compound  symmetry  case  theory  remark  result
β-Si3N4  -  P atom occupying a Si lattice site, charge -2, spin 1/2, about C1 symmetry, nucleus: Si with 4 N at 1.72 to 1.74 Å, 5.18 Å from the atom with the most spin  HSE06 hybrid DFT  this charge is never the stable one; the isotropic part lacks core polarization  principal ²⁹Si hyperfine value (smallest in size) -4.51 MHz; principal ²⁹Si hyperfine value (middle in size) -4.60 MHz; principal ²⁹Si hyperfine value (largest in size) -5.48 MHz
SiOCH model surface of methylated a-SiO2 (2.8 Si-CH3/nm², 1.4 OH/nm²)  -  reaction O-H* + SiMe3Cl → O-SiMe3* + HCl (SiMe3Cl = chlorotrimethylsilane), 1.45 nm² slab cell, gas phase at 10 Pa  transition-state theory on HSE06-D3(BJ)//r2SCAN+rVV10  r2SCAN+rVV10 missed its lab check on sticking probabilities; one patch of a glass that a learned potential made; the slab may have a lower form  Arrhenius activation energy of the reaction from the adsorbed state (250 °C) 1.40 eV; log10 of the rate constant of the reaction from the adsorbed state in s⁻¹ (250 °C) -1.8; log10 of the reverse rate constant in s⁻¹ (250 °C) -2.4; log10 of the reaction probability per collision (250 °C) -12.1
RhBi3  Pnma  r2SCAN structure, axes b < a < c  LAK + Boltzmann transport with a constant mean free path  the same calculation in r2SCAN missed its lab check; without dispersion, so weakly bound layers or chains may lie too far apart; the mean Hall coefficient's sign depends on the scattering that is assumed; so anisotropic that a polycrystal's value can lie far from the mean  ordinary weak-field Hall coefficient at 295 K (negative if electron-like) (field along a) 0.807 ×10⁻¹⁰ m³/C; ordinary weak-field Hall coefficient at 295 K (negative if electron-like) (field along b) 0.993 ×10⁻¹⁰ m³/C; ordinary weak-field Hall coefficient at 295 K (negative if electron-like) (field along c) 4.45 ×10⁻¹⁰ m³/C; ordinary weak-field Hall coefficient at 295 K (negative if electron-like) (averaged over directions) 2.08 ×10⁻¹⁰ m³/C
aqueous cleavage of the Si-C bond of Si(OH)3-CH=CH2 (a cluster model of a low-k film, as made or after a plasma) by F⁻  -  3 added explicit waters, c(etchant) = 1 mol/L, along the associative path  ωB97M-V/SMD//B3LYP-D4  this method missed its lab check; the change with temperature is unreliable  Gibbs energy barrier at 80 °C (largest rise from the reactants or any minimum reached first) 153.0 kJ/mol; log10 of the Eyring rate per bond in s⁻¹ (80 °C, 1 mol/L of etchant) -9.8
amorphous Al2O3 with 7.2 OH/nm²  -  reaction O-[C6H15Si]* + MoCl5 → O-MoCl4* + [C6H15Si]Cl at a full inhibitor layer of butyl(dimethylamino)dimethylsilane (bound by SiMe2(nBu)(NMe2) + H* → SiC6H15* + C2H7N; 2.7 per nm²), less one molecule per cell,, 1.11 nm² slab cell, gas phase at 10 Pa  transition-state theory on rev-vdW-DF2//r2SCAN+rVV10  not checked against measurements; from a constrained structure, not a true saddle; one patch of a glass that a learned potential made; the reference layer relaxed to a lower form; the slab has a lower form; the true top may be higher; with estimated vibrations  log10 of the net rate per site in s⁻¹, ignoring competing reactions (250 °C) -11.1; log10 of the net rate per site in s⁻¹, ignoring competing reactions (400 °C) -9.0; log10 of the net rate per site in s⁻¹, ignoring competing reactions (550 °C) -7.6
OH adsorbed on Si/Ti-terminated Ti5Si3(0001)  -  supercell area of 1.44 nm²  r2SCAN+rVV10//rev-vdW-DF2  not checked against measurements; the surface itself rearranges; run without spin, with rev-vdW-DF2's change with spin added; the program warned about an electronic state  mean formation energy per adsorbate (10.4 per nm², against H2O(g) and H2(g)) -1.30 eV; mean formation energy per adsorbate (14.6 per nm², against H2O(g) and H2(g)) -1.12 eV
reaction Al(iPr-amd)I* → AlI* + iPr-amd* on Al/Co-terminated CoAl(110)  -  iPr-amd: N,N'-diisopropylacetamidinate  rev-vdW-DF2  this method missed its lab check; a bond is so stretched that an adsorbate may be little more than its pieces; the program warned about an electronic state; the barrier may be far too high, as the path may not begin at the reactant's lowest pose  activation barrier from the adsorbed reactant 1.57 eV
gas-phase reaction e + SnO2 → SnO + O⁺ + 2e  -  -  PBE0-D3(BJ)//ωB97X-D3(BJ)  not checked against measurements  thermochemical threshold energy at 0 K 16.18 eV